Computed values

compound & symmetry & case & method & result \\
\hline
tetragonal Al3AuY & No. 107 & - & DFT-r2SCAN & ħω_p 4.3 eV; root mean square electron velocity on the Fermi surface 0.76 ×10⁶ m/s; logarithmic average phonon frequency ω_log 14 meV; ħω̄_2 22 meV; Eliashberg function moment 2∫ω α²F(ω) dω 130 meV²; median phonon energy weighted by α²F(ω)/ω 13 meV \\
monoclinic Sn3Sr2O8 & No. 12 & - & DFT-r2SCAN & calculated VBM–CBM gap 3.07 eV \\
monoclinic AuSbSe & No. 8 & - & r2SCAN+rVV10 & mean force-constant self-term for Au 126 N/m; mean force-constant self-term for Sb 112 N/m; mean force-constant self-term for Se 92 N/m \\
monoclinic InBiS & No. 12 & - & r2SCAN and r2SCAN+rVV10 & ε_inf 10.1; lattice contribution to the permittivity ε_latt 3.77; refractive index n 3.17; birefringence Δn 0.592; reflectance in the transparent region below the gap 0.271; high-frequency polarizability α_∞ 16.1 Å³ per formula unit \\
MgZn3O4 & Cm & - & DFT-r2SCAN & position of the strongest Raman peak 542 cm^-1; percent area of the most intense Raman band 13; Raman scattering efficiency of the most intense mode 7.8 ×10⁻⁹ per cm per sr; differential Raman cross section per unit volume summed over all lines 59 ×10⁻⁹ per cm per sr; ⟨ε_∞⟩ 3.81 \\
monoclinic MoSn2Ba3O9 & No. 12 & - & r2SCAN+U & one-dimensional r.m.s. amplitude of vibration of barium atoms at 298 K 0.074 Å; one-dimensional r.m.s. amplitude of vibration of tin atoms at 298 K 0.050 Å; one-dimensional r.m.s. amplitude of vibration of molybdenum atoms at 298 K 0.051 Å; one-dimensional r.m.s. amplitude of vibration of oxygen atoms at 298 K 0.088 Å \\
orthorhombic sodium pentasulfide & No. 62 & electron carriers & r2SCAN+SOC & S at carrier concentration 1e+18 cm⁻³ and T = 300 K -652 uV/K; S at carrier concentration 1e+19 cm⁻³ and T = 300 K -455 uV/K; S at carrier concentration 1e+20 cm⁻³ and T = 300 K -262 uV/K; S at carrier concentration 1e+21 cm⁻³ and T = 300 K -101 uV/K \\
hexagonal InAuS2 & No. 194 & at 600 K & DFT-r2SCAN & 50% quantile of the κ_L-weighted phonon frequency distribution for a 100 nm grain size 55 cm^-1; 90% quantile of the κ_L-weighted phonon frequency distribution for a 100 nm grain size 134 cm^-1 \\